Calculated properties

When an ordered monolayer of the thiol C4H10S (R-SH → RS* + ½ H2, R = butyl) on bare (111)-oriented copper surface (packing density 3.64 molecules/nm², 1 per supercell) is calculated with BEEF-vdW on rev-vdW-DF2 geometries (remark: not checked against measurements), the substrate work function before coating is 4.98 eV.
When an ordered monolayer of the carboxylic acid C13H10O2 (R-COOH → RCOO* + ½ H2, R = biphenyl-4-yl) on bare (110)-oriented molybdenum surface (packing density 3.58 molecules/nm², 1 per supercell) is calculated with optB88-vdW on rev-vdW-DF2 geometries (remark: not checked against measurements; noisy by about 0.05 eV), the substrate work function before coating is 4.85 eV.